Relaxed structures from a DFT study of a Si dangling bond (backed by three Si, a centre of the Pb family) near the interface of SiO2 on Si(001) (model 3)

They can include metastable forms and reference structures, such as a clean host or a free molecule. Learned potentials proposed many of the starting structures, and made any amorphous part.

A reaction's end (FH5O69Si133, charge +1, net moment 1 μB), relaxed in r2SCAN:
208
Lattice="10.8886 0 0 0 10.8886 0 0.5359 0.1607 30.0152" pbc="T T T"
O 2.815 8.194 0.147
O 8.32 2.708 0.234
Si 4.393 4.106 0.624
Si 1.659 7.102 0.592
Si 3.935 9.316 0.614
Si 1.289 1.274 0.706
Si 9.135 9.095 0.73
Si 7.249 1.565 0.754
Si 9.438 3.775 0.817
Si 7.448 7.375 0.753
Si 2.814 5.41 1.837
Si 5.576 8.207 1.93
Si 2.837 0.034 1.961
Si 5.675 2.769 2.041
Si 8.323 5.518 1.952
Si 0.087 8.207 1.952
Si 8.296 10.843 2.079
Si 0.045 2.615 2.16
Si 4.217 6.761 3.246
Si 4.229 1.386 3.317
Si 1.485 4.086 3.308
Si 1.451 9.568 3.327
Si 6.981 4.164 3.381
Si 9.713 6.79 3.361
Si 6.838 9.565 3.394
Si 9.626 1.266 3.5
Si 2.844 8.151 4.615
Si 2.854 2.737 4.676
Si 8.287 2.737 4.741
Si 0.159 5.431 4.722
Si 5.553 5.466 4.705
Si 8.276 8.165 4.673
Si 5.529 0.039 4.752
Si 0.139 10.846 4.796
Si 4.162 9.515 6.038
Si 1.496 1.374 6.071
Si 6.911 1.393 6.096
Si 4.206 4.091 6.06
Si 9.674 4.075 6.08
Si 1.516 6.813 6.05
Si 6.923 6.821 6.062
Si 9.625 9.496 6.091
Si 5.556 2.747 7.443
Si 11.02 2.714 7.442
Si 8.289 5.439 7.409
Si 2.857 5.452 7.431
Si 11.012 8.145 7.415
Si 5.542 8.181 7.407
Si 2.829 10.882 7.418
Si 8.279 10.896 7.433
Si 4.185 1.37 8.764
Si 9.643 1.362 8.808
Si 1.493 4.078 8.786
Si 6.939 4.093 8.8
Si 4.219 6.81 8.803
Si 9.655 6.789 8.768
Si 1.466 9.521 8.78
Si 6.883 9.55 8.773
Si 2.861 2.727 10.148
Si 11.007 5.423 10.129
Si 8.246 8.146 10.075
Si 2.832 8.172 10.145
Si 5.531 10.93 10.133
Si 8.283 2.727 10.178
Si 5.593 5.453 10.168
Si 11.008 10.876 10.153
Si 9.567 9.508 11.428
Si 1.499 1.359 11.502
Si 6.859 1.396 11.526
Si 4.239 4.079 11.521
Si 9.666 4.094 11.529
Si 1.496 6.757 11.484
Si 6.966 6.808 11.531
Si 4.191 9.557 11.491
Si 10.867 8.042 12.725
Si 5.592 8.227 12.812
Si 8.195 10.851 12.796
Si 11.053 2.733 12.85
Si 2.881 5.422 12.874
Si 8.32 5.442 12.938
Si 2.885 10.925 12.907
Si 5.562 2.774 12.981
Si 1.135 9.669 13.833
Si 9.501 1.43 14.034
Si 1.574 4.035 14.246
Si 4.31 6.829 14.155
Si 6.905 9.511 14.261
Si 4.223 1.384 14.373
Si 6.942 4.17 14.378
Si 9.679 6.772 14.351
F 1.738 8.652 15.179
Si 10.732 10.854 15.31
Si 8.358 2.724 15.593
Si 11.163 5.396 15.627
Si 3.056 2.901 15.749
Si 5.715 5.74 15.713
Si 8.243 8.141 15.651
Si 5.63 10.919 15.691
Si 3.172 7.894 15.859
O 1.019 0.805 16.088
Si 10.159 3.641 16.803
Si 4.238 4.49 16.926
Si 9.413 9.697 16.866
Si 7.324 1.125 16.983
Si 4.14 9.648 16.964
Si 1.89 6.371 17.09
Si 0.828 1.938 17.239
O 2.366 2.472 17.229
Si 6.909 7.101 17.289
O 8.38 10.842 17.442
O 2.996 5.309 17.647
O 5.131 3.831 18.099
O 10.133 8.947 18.131
H 9.794 4.013 18.182
O 6.887 1.903 18.344
O 1.134 7.086 18.33
O 11.167 1.173 18.549
Si 5.466 8.575 18.493
Si 6.406 3.329 18.94
O 7.618 4.415 18.923
O 9.556 6.447 18.949
Si 10.653 7.651 18.973
Si 7.999 5.989 19.161
O 6.133 9.804 19.356
O 4.797 7.543 19.578
Si 10.928 1.232 20.15
O 5.893 3.119 20.435
O 9.344 1.193 20.542
O 11.018 8.139 20.461
O 0.711 2.605 20.632
O 7.715 6.292 20.736
O 4.7 0.788 20.768
Si 5.705 10.414 20.812
O 0.709 10.772 20.763
O 3.292 2.966 20.999
Si 4.58 7.679 21.193
Si 4.743 2.336 21.26
O 1.618 4.967 21.388
Si 10.938 9.442 21.422
Si 1.812 3.347 21.549
O 3.051 7.275 21.509
O 7.055 10.944 21.492
O 4.947 9.21 21.599
Si 8.628 0.279 21.692
O 9.361 9.724 21.677
O 5.533 6.678 22.013
Si 7.023 6.091 22.203
Si 2.344 6.068 22.33
O 6.992 4.535 22.661
O 5.211 2.509 22.8
O 0.805 9.154 22.806
O 1.539 2.811 23.043
O 8.824 0.988 23.118
O 3.489 5.239 23.116
O 1.347 6.677 23.436
O 7.746 6.952 23.363
Si 6.21 3.485 23.633
H 1.976 3.216 23.801
Si 0.682 8.047 23.978
O 10.037 7.735 24.283
Si 8.105 1.198 24.546
O 7.215 2.549 24.477
O 5.342 4.357 24.685
Si 3.919 5.11 24.661
Si 8.598 7.203 24.719
O 7.194 10.78 24.907
O 2.74 4.191 25.3
O 4.031 6.564 25.341
O 1.384 8.595 25.304
O 8.727 5.794 25.523
O 9.298 1.406 25.61
O 7.958 8.346 25.678
O 5.441 8.812 25.709
Si 6.885 9.539 25.916
H 2.836 10.595 25.858
O 0.751 2.68 26.157
Si 4.544 7.654 26.428
Si 2.159 9.435 26.448
Si 2.03 3.558 26.608
Si 10.163 2.232 26.687
O 9.367 3.609 27.02
Si 8.971 5.185 27.005
O 3.264 8.405 27.078
O 3.114 2.61 27.333
O 5.288 4.146 27.422
O 6.926 10.172 27.414
O 5.405 6.828 27.535
O 1.628 4.782 27.575
O 1.105 9.962 27.561
O 5.373 1.439 27.729
O 10.18 6.038 27.7
O 7.603 5.356 27.84
O 10.389 1.21 27.931
Si 4.565 2.81 28.009
Si 6.019 5.438 28.102
Si 6.151 0.224 28.478
Si 0.581 5.529 28.548
Si 11.036 10.758 28.59
O 9.913 9.734 29.171
O 1.383 6.728 29.278
H 7.692 7.301 29.336
O 5.097 10.187 29.293
O 7.215 0.921 29.47
O 4.407 3.099 29.599
O 10.921 4.449 29.61
H 2.328 2.36 29.703
O 5.757 5.351 29.708
O 0.963 0.29 29.921

A reaction's end (FH5O69Si133, charge +1, net moment 1 μB), relaxed in HSE06:
208
Lattice="10.8886 0 0 0 10.8886 0 0.5359 0.1607 30.0152" pbc="T T T"
O 2.823 8.187 0.18
O 8.325 2.704 0.277
Si 4.412 4.113 0.619
Si 1.668 7.093 0.607
Si 3.943 9.309 0.633
Si 1.293 1.27 0.706
Si 9.151 9.1 0.743
Si 7.254 1.558 0.772
Si 9.443 3.772 0.843
Si 7.465 7.372 0.782
Si 2.838 5.412 1.863
Si 2.83 0.025 1.98
Si 8.328 5.516 1.991
Si 0.096 8.203 1.979
Si 5.589 8.203 1.958
Si 5.674 2.767 2.059
Si 8.308 10.839 2.107
Si 0.064 2.61 2.179
Si 4.229 1.381 3.327
Si 1.499 4.085 3.32
Si 4.229 6.763 3.267
Si 1.459 9.562 3.348
Si 6.981 4.159 3.398
Si 9.722 6.789 3.383
Si 6.849 9.563 3.413
Si 9.637 1.269 3.513
Si 2.858 8.151 4.649
Si 2.861 2.736 4.701
Si 0.173 5.43 4.743
Si 5.563 5.47 4.735
Si 8.285 8.165 4.702
Si 5.536 0.042 4.77
Si 8.295 2.737 4.767
Si 0.148 10.843 4.824
Si 1.504 1.375 6.088
Si 6.918 1.391 6.109
Si 4.212 4.095 6.075
Si 9.685 4.077 6.095
Si 1.524 6.812 6.067
Si 6.934 6.823 6.084
Si 4.179 9.519 6.061
Si 9.633 9.496 6.112
Si 8.302 5.441 7.434
Si 0.135 8.143 7.442
Si 5.56 8.186 7.443
Si 2.841 10.884 7.445
Si 0.14 2.716 7.471
Si 5.566 2.749 7.461
Si 2.865 5.457 7.456
Si 8.286 10.899 7.46
Si 4.197 1.376 8.779
Si 9.65 1.363 8.827
Si 1.505 4.083 8.804
Si 6.945 4.096 8.808
Si 4.22 6.821 8.821
Si 9.667 6.786 8.791
Si 1.472 9.526 8.796
Si 6.909 9.551 8.807
Si 8.285 8.153 10.119
Si 2.87 2.728 10.171
Si 8.285 2.733 10.195
Si 11.025 5.428 10.16
Si 5.595 5.456 10.176
Si 2.838 8.186 10.177
Si 5.541 10.933 10.156
Si 11.015 10.877 10.178
Si 1.512 1.355 11.51
Si 6.866 1.403 11.54
Si 4.242 4.09 11.531
Si 9.671 4.093 11.539
Si 1.497 6.777 11.514
Si 6.958 6.817 11.527
Si 9.619 9.498 11.485
Si 4.183 9.592 11.517
Si 10.955 8.096 12.828
Si 5.572 8.224 12.809
Si 8.202 10.841 12.798
Si 11.051 2.709 12.854
Si 2.904 5.453 12.887
Si 8.316 5.457 12.916
Si 2.845 10.929 12.945
Si 5.554 2.776 12.988
Si 9.583 1.315 14.047
Si 1.425 9.448 14.124
Si 1.554 4.058 14.212
Si 4.279 6.892 14.197
Si 6.878 9.523 14.245
Si 6.96 4.165 14.334
Si 9.655 6.8 14.319
Si 4.188 1.414 14.378
Si 10.87 10.766 15.375
Si 8.374 2.681 15.512
Si 2.805 8.173 15.508
Si 11.095 5.394 15.568
Si 5.761 5.764 15.647
Si 8.254 8.197 15.633
Si 5.579 10.905 15.666
Si 3.027 2.981 15.752
O 1.025 0.933 16.057
Si 10.096 3.662 16.761
Si 7.261 1.161 16.91
Si 4.208 4.633 16.858
Si 1.778 6.561 16.876
Si 4.026 9.599 16.883
Si 9.395 9.764 16.894
Si 0.802 2.023 17.233
O 2.309 2.633 17.23
Si 6.919 7.124 17.248
O 3.006 5.617 17.401
O 8.336 10.913 17.409
F 3.034 10.576 17.69
O 5.011 4.016 18.125
H 9.669 4.069 18.109
O 6.741 2.012 18.196
O 1.052 7.208 18.174
O 9.978 8.989 18.208
Si 5.391 8.519 18.401
O 11.157 1.235 18.534
Si 6.298 3.409 18.877
O 7.542 4.457 18.901
O 9.549 6.445 18.95
Si 10.608 7.682 18.941
Si 7.981 6.014 19.136
O 5.971 9.819 19.235
O 4.799 7.497 19.542
Si 10.909 1.24 20.129
O 5.824 3.117 20.373
O 11.045 8.136 20.424
O 9.325 1.18 20.509
O 0.665 2.605 20.665
O 7.71 6.308 20.719
Si 5.648 10.397 20.723
O 0.695 10.778 20.725
O 4.666 0.782 20.763
O 3.249 2.948 21.028
Si 4.575 7.659 21.147
Si 4.711 2.33 21.232
O 1.591 4.957 21.411
Si 10.938 9.441 21.374
O 7.042 10.874 21.355
O 3.052 7.245 21.476
O 4.92 9.196 21.536
Si 8.595 0.241 21.622
Si 1.774 3.338 21.57
O 9.358 9.706 21.628
O 5.535 6.693 22.002
Si 7.023 6.103 22.179
Si 2.334 6.069 22.319
O 6.978 4.548 22.642
O 5.22 2.507 22.759
O 0.789 9.169 22.772
O 8.74 0.937 23.063
O 1.5 2.816 23.069
O 3.473 5.247 23.121
O 1.353 6.706 23.423
O 7.756 6.942 23.354
Si 6.202 3.485 23.596
H 1.946 3.226 23.813
Si 0.68 8.074 23.947
O 10.042 7.753 24.28
O 7.21 2.553 24.443
Si 8.089 1.199 24.505
O 5.326 4.33 24.665
Si 3.92 5.107 24.652
Si 8.605 7.215 24.701
O 7.184 10.801 24.942
O 2.739 4.211 25.32
O 4.063 6.554 25.338
O 1.384 8.638 25.268
O 9.316 1.435 25.531
O 8.747 5.817 25.526
O 7.955 8.357 25.658
O 5.443 8.816 25.739
Si 6.887 9.544 25.924
H 2.851 10.606 25.887
O 0.764 2.677 26.171
Si 4.546 7.646 26.427
Si 2.158 9.435 26.434
Si 10.159 2.228 26.643
Si 2.039 3.558 26.615
O 9.37 3.607 26.997
Si 8.983 5.185 26.992
O 3.249 8.386 27.058
O 3.132 2.614 27.336
O 5.32 4.133 27.432
O 6.929 10.163 27.433
O 5.396 6.818 27.545
O 1.634 4.756 27.611
O 1.102 9.946 27.558
O 10.193 6.019 27.71
O 5.377 1.433 27.766
O 7.617 5.366 27.833
O 10.355 1.178 27.874
Si 4.578 2.812 28.015
Si 6.035 5.436 28.097
Si 6.162 0.215 28.496
Si 0.586 5.515 28.564
Si 11.029 10.759 28.564
O 9.926 9.736 29.191
O 1.391 6.706 29.307
O 5.115 10.183 29.326
H 7.713 7.282 29.369
O 7.221 0.912 29.496
O 4.407 3.118 29.602
O 10.914 4.457 29.642
H 2.377 2.367 29.741
O 5.78 5.348 29.708
O 0.955 0.333 29.884

A reaction's end (FH5O69Si133, charge +1, net moment 1 μB), relaxed in HSE06:
208
Lattice="10.8886 0 0 0 10.8886 0 0.5359 0.1607 30.0152" pbc="T T T"
O 2.823 8.18 0.177
O 8.323 2.704 0.273
Si 4.406 4.117 0.639
Si 1.668 7.091 0.621
Si 3.938 9.305 0.643
Si 1.291 1.274 0.727
Si 7.251 1.563 0.788
Si 9.441 3.769 0.847
Si 7.465 7.373 0.788
Si 9.15 9.099 0.751
Si 2.831 5.409 1.865
Si 2.825 0.015 1.982
Si 8.329 5.511 1.982
Si 0.094 8.197 1.974
Si 5.585 8.2 1.953
Si 5.673 2.767 2.061
Si 8.303 10.838 2.103
Si 0.053 2.61 2.184
Si 4.226 1.373 3.327
Si 1.497 4.077 3.326
Si 4.23 6.754 3.271
Si 6.984 4.154 3.403
Si 9.721 6.781 3.381
Si 1.457 9.55 3.355
Si 6.847 9.556 3.412
Si 9.636 1.255 3.521
Si 2.854 8.136 4.636
Si 2.858 2.723 4.69
Si 0.168 5.419 4.734
Si 5.561 5.456 4.724
Si 8.281 8.154 4.686
Si 5.53 0.028 4.759
Si 8.293 2.723 4.755
Si 0.145 10.831 4.816
Si 1.505 1.359 6.084
Si 6.913 1.376 6.099
Si 4.211 4.077 6.069
Si 9.683 4.06 6.089
Si 1.523 6.796 6.062
Si 6.933 6.809 6.076
Si 4.175 9.501 6.053
Si 9.63 9.478 6.104
Si 5.562 2.729 7.442
Si 2.861 5.434 7.436
Si 8.299 5.424 7.415
Si 11.017 8.123 7.423
Si 5.555 8.166 7.423
Si 2.837 10.863 7.426
Si 8.278 10.878 7.434
Si 0.138 2.697 7.451
Si 4.199 1.349 8.763
Si 9.641 1.341 8.802
Si 1.504 4.058 8.791
Si 6.944 4.076 8.791
Si 4.217 6.795 8.804
Si 9.668 6.762 8.779
Si 1.469 9.501 8.78
Si 6.908 9.525 8.789
Si 2.866 2.694 10.143
Si 11.024 5.4 10.139
Si 8.278 8.122 10.096
Si 2.83 8.153 10.148
Si 10.993 10.847 10.138
Si 5.547 10.909 10.129
Si 8.289 2.716 10.167
Si 5.59 5.427 10.151
Si 1.481 1.326 11.465
Si 6.876 1.381 11.512
Si 4.242 4.054 11.504
Si 9.672 4.068 11.527
Si 1.495 6.744 11.499
Si 6.961 6.775 11.509
Si 9.613 9.464 11.462
Si 4.189 9.555 11.477
Si 11.056 2.689 12.833
Si 10.933 8.051 12.803
Si 5.567 8.183 12.775
Si 8.22 10.835 12.769
Si 2.908 5.412 12.857
Si 8.318 5.422 12.913
Si 2.799 10.865 12.862
Si 5.564 2.745 12.954
Si 9.619 1.275 14.044
Si 1.419 9.381 14.09
Si 1.558 4.032 14.203
Si 4.291 6.838 14.168
Si 6.92 9.475 14.195
Si 4.105 1.392 14.258
Si 6.951 4.141 14.339
Si 9.651 6.769 14.331
Si 5.254 10.622 15.394
Si 10.92 10.729 15.354
Si 8.438 2.689 15.48
Si 2.756 8.049 15.466
Si 11.11 5.362 15.576
Si 3.04 2.941 15.721
Si 5.779 5.761 15.652
Si 8.255 8.192 15.655
O 1.083 0.841 16.111
F 6.101 0.72 16.674
Si 10.149 3.631 16.767
Si 4.262 4.561 16.828
Si 3.863 9.497 16.844
Si 1.809 6.462 16.899
Si 9.475 9.73 16.875
Si 7.62 1.347 17.16
Si 0.851 1.978 17.242
O 2.364 2.574 17.22
Si 6.894 7.169 17.27
O 3.051 5.519 17.416
O 8.456 10.905 17.466
O 5.139 3.855 18.009
H 9.66 4.012 18.107
O 1.124 7.131 18.212
O 10.11 8.978 18.17
Si 5.325 8.567 18.383
O 7.106 2.108 18.462
O 11.215 1.228 18.567
Si 6.389 3.485 18.952
O 7.561 4.592 18.963
O 9.58 6.496 18.971
Si 10.695 7.681 18.954
Si 8.004 6.14 19.191
O 5.92 9.876 19.178
O 4.753 7.55 19.532
Si 10.945 1.257 20.163
O 5.792 3.256 20.404
O 11.124 8.17 20.425
O 9.358 1.18 20.514
O 4.721 0.865 20.725
O 0.67 2.641 20.678
Si 5.653 10.443 20.687
O 7.745 6.433 20.771
O 0.744 10.807 20.77
O 3.24 2.97 21.053
Si 4.556 7.713 21.146
Si 4.718 2.397 21.25
O 7.076 10.851 21.292
O 1.601 4.993 21.426
Si 10.983 9.458 21.398
O 3.044 7.286 21.497
O 4.896 9.26 21.5
Si 8.617 0.233 21.617
Si 1.77 3.376 21.598
O 9.397 9.707 21.617
O 5.534 6.757 21.987
Si 7.021 6.178 22.212
Si 2.345 6.098 22.345
O 6.977 4.612 22.644
O 5.243 2.544 22.767
O 0.814 9.18 22.801
O 8.721 0.928 23.056
O 1.485 2.852 23.09
O 3.493 5.274 23.129
O 7.719 7.006 23.406
O 1.361 6.719 23.452
Si 6.223 3.531 23.606
H 1.919 3.256 23.847
Si 0.684 8.084 23.98
O 10.039 7.765 24.27
O 7.242 2.59 24.424
Si 8.092 1.216 24.508
O 5.34 4.36 24.675
Si 3.925 5.126 24.67
Si 8.605 7.251 24.739
O 7.173 10.832 24.951
O 2.744 4.217 25.316
O 1.375 8.641 25.304
O 4.06 6.574 25.351
O 9.331 1.446 25.514
O 8.742 5.847 25.544
O 7.986 8.409 25.691
O 5.461 8.819 25.739
Si 6.89 9.574 25.945
H 2.846 10.616 25.883
O 0.767 2.688 26.165
Si 4.557 7.661 26.443
Si 2.163 9.452 26.458
Si 10.164 2.236 26.643
Si 2.039 3.57 26.62
O 9.368 3.615 26.981
Si 8.981 5.193 27.007
O 3.265 8.409 27.069
O 3.129 2.626 27.338
O 5.308 4.146 27.436
O 6.922 10.189 27.446
O 1.628 4.775 27.6
O 5.406 6.826 27.551
O 1.111 9.966 27.576
O 10.19 6.022 27.723
O 5.368 1.444 27.771
O 7.612 5.359 27.84
O 10.351 1.182 27.865
Si 4.572 2.823 28.028
Si 6.031 5.44 28.114
Si 6.148 0.231 28.517
Si 0.585 5.516 28.577
Si 11.023 10.77 28.58
O 9.923 9.74 29.193
O 1.391 6.704 29.315
O 5.103 10.188 29.331
H 7.716 7.285 29.373
O 7.209 0.924 29.508
O 4.402 3.127 29.61
O 10.917 4.44 29.637
O 5.775 5.352 29.719
H 2.384 2.367 29.762
O 0.939 0.353 29.895
